Q: What does RPBE//rev-vdW-DF2 give for NH₂NH(a) → NH₂(a) + NH(a) on the ruthenium (101̄1) surface?
A: The reaction barrier measured from the adsorbed reactant is 0.51 eV.

Task: estimate the rev-vdW-DF2 result for the reaction CH3NH* → CH2NH* + H* on Mo(321) (remark: this method missed its lab check).
Answer: reaction barrier measured from the adsorbed reactant 0.50 eV